Calculated properties

amorphous In-Ga-Zn-O (In:Ga:Zn = 1:4:1), Ga atom (neighbours O at 1.90, 1.90 and 1.91 Å; H at 1.56 Å; nearest metal Ga at 2.92 Å; 1.56 Å from the defect) at an O vacancy holding one H (charge -1; as H on metal; the missing O was bonded to 1 In and 2 Ga; nearest metals Ga at 1.4 Å, In at 1.9 Å, Ga at 2.1 Å, In at 3.4 Å and Ga at 3.5 Å) by LAK ΔSCF on r2SCAN geometries (remark: not checked against measurements; a learned potential made the glass; metals trap two of the electrons, and in HSE06 such forms are almost never as stable as charge +1; without the cell's charged background, about 0.2 eV higher per unit of positive charge) -> Ga 2p binding energy relative to the average for gallium in the defect-free film -0.19 eV